At the HSE level, a Ga dangling bond (backed by three As) near the interface of Al2O3 on In0.5Ga0.5As(110) (0.8 Å into the In0.5Ga0.5As from interface 2, the lower (110) face of In0.5Ga0.5As against Al2O3, total charge +1, reaction: Ga-H + H in a bond of the channel → bare Ga + H2) (remark: one path at one site in one model; the bonds that change differ from those named; not checked against measurements) shows a ΔE of the initial state vs. lone neutral DB, free H$_2$ and one hole at E$_{VBM}$(In$_{0.5}$Ga$_{0.5}$As) of -0.91 eV, an E$_{TS}$ relative to isolated DB⁰ + H$_2$(g) + h⁺ at the In$_{0.5}$Ga$_{0.5}$As VBM of 0.02 eV and a final-state energy relative to the isolated neutral dangling bond, gas-phase H$_2$ and a hole at the In$_{0.5}$Ga$_{0.5}$As VBM of -1.18 eV.